Simulation summary

Compound  System  Functional  Remark  Lower limit of log10 of the uptake rate on oxidised Ru over that on HfO2 (150 °C)  Lower limit of log10 of the uptake rate on oxidised Ru over that on HfO2 (250 °C)  Upper limit of log10 of the uptake rate on oxidised Ru over that on HfO2 (150 °C)  Upper limit of log10 of the uptake rate on oxidised Ru over that on HfO2 (250 °C)
disordered RuO2 layer on Ru(0001), with 3.8 OH per nm² (a model of ruthenium's native oxide) versus amorphous HfO2 with 6.7 OH per nm²  initial uptake of tetrakis(dimethylamido)hafnium after the inhibitor (dimethylamino)trimethylsilane (100 Pa; a full layer wherever it stays), precursor partial pressure 10 Pa  transition-state theory on optB88-vdW//r2SCAN+rVV10 (no better than guessing on published processes)  r2SCAN+rVV10 missed its lab check on sticking probabilities; first steps on ideal surfaces, not a film's selectivity; one patch of a glass that a learned potential made; the limits are for a further step that takes 1 s or no time; this approach missed its lab check on selectivity; uptake on HfO2 is rough; uptake on oxidised Ru is rough  -11.4  -8.8  1.5  1.4